DFT results

According to r2SCAN, Pt2AgB2 (I4/mmm) has a reflectance (450 nm) of 52 %, a reflectance (550 nm) of 53 %, a reflectance (633 nm) of 45 % and a reflectance (650 nm) of 44 %. According to r2SCAN, La5IrGa2 (Pbam) has a reflectance (450 nm) of 47 %, a reflectance (550 nm) of 56 %, a reflectance (633 nm) of 57 % and a reflectance (650 nm) of 57 %.